| Compound | Space group | Case | measured | Theory | Remark | Result |
|---|---|---|---|---|---|---|
| MgIn2GeN4 | I-42m | - | - | DFT-HSE06 | - | calculated band gap 1.99 eV |
| Sr6HfO8 (strontium hafnium oxide) | Fm-3m | gap: G0W0, wavelength: 193, thickness: 500 | - | r²SCAN with independent particles and G0W0's gap | - | spread of the onset of absorption between polarisations 0.00 eV; absorption coefficient at 193 nm 18.86 per μm; limiting solar efficiency of a film 500 nm thick 0.0 %; electronic permittivity by independent particles 3.13; Abbe number 47.1 |
| zircon-type ScAsO4 | I41/amd | - | - | a photodiode's simulation (drift-diffusion, with HSE06's gap and AMSET on r²SCAN's bands) | - | photodiode bandwidth 3.54 GHz; bandwidth-efficiency product 2.14 GHz; saturation current density 2077.7 A/cm²; quantum efficiency at 193 nm 61 % |
| Be5Te3Se2 | I-4m2 | - | - | r²SCAN with independent particles and HSE06's gap, at long wavelengths | - | long-wave birefringence by independent particles 0.010; long-wave refractive index by independent particles 2.53 |
| melilite-type Na2ZnV2O7 | - | - | - | DFT-HSE06 | - | calculated least direct gap 4.89 eV |
| Mg-Co-Zn compound Mg2CoZn3 | R-3m | - | - | DFT-r2SCAN | - | largest atomic moment 1.40 μB; magnetisation 0.00 T; size of the spin polarisation at Fermi level 0.00 %; lead of parallel spins over the best other order -8 meV per magnetic atom |
| Gd3FeO6 (gadolinium iron oxide) | Cmc21 | - | - | DFT-r2SCAN | - | free path beyond which half of the heat is carried at 300 K by the Boltzmann equation in r2SCAN 59.9 nm; share of the heat-carrying phonons' scattering that is by four-phonon collisions at 300 K by the Boltzmann equation in r2SCAN 5.5 % |
| CdSiP2 | I-42d | (110) slab | - | DFT-r2SCAN | - | ionization potential 5.72 eV |
| Pd4SnSb3 | Imm2 | gap: HSE06, wavelength: 365, period: 100, width: 30, height: 150 | - | an index that was given by hand | with an index that was given by hand | wire-grid extinction ratio at 365 nm 23.6 dB; wire-grid transmittance at 365 nm 68 %; film's refractive index n at 365 nm 1.51; film's extinction coefficient k at 365 nm 2.88 |
| CaCuF4 (calcium copper fluoride) | I4/mcm | - | - | Boltzmann equation in r²SCAN+U | without scattering by spins | ratio of the best direction's lattice thermal conductivity to the worst's at 300 K by the Boltzmann equation in r2SCAN+U 1.08; lattice thermal conductivity in its worst direction at 300 K by the Boltzmann equation in r2SCAN+U 4.60 W/(m K); mean lattice thermal conductivity in r2SCAN+U at 300 K 4.72 W/(m K) |
| Li-Mg compound Li4Mg | R-3m | - | - | DFT-r2SCAN | - | formation energy -0.01 eV/atom |
| InSe (indium selenide) | I4/mmm | - | InSe (hexagonal layered): smallest direct gap = 1.4 eV | DFT-HSE06 | - | calculated least direct gap 1.40 eV |
| Sc3AlSi2 (scandium aluminum silicide) | Cmcm | - | - | DFT-r2SCAN | - | magnetic moment 0.00 μB/atom |
| Dy2Ti2O5S2 | I4/mmm | - | - | DFT-HSE06 | 4f levels left out | calculated band gap 1.88 eV |
| PdIn6Sn2 | Amm2 | - | - | r²SCAN+rVV10 | - | density 7.80 g/cm³; energy above competing phases 42 meV/atom; cohesive energy 3.16 eV/atom; states at Fermi level 0.42 per eV per atom |
| Hf4TiC5 (hafnium titanium carbide) | I4/m | - | - | DFT-r2SCAN | - | magnetic moment 0.00 μB/atom |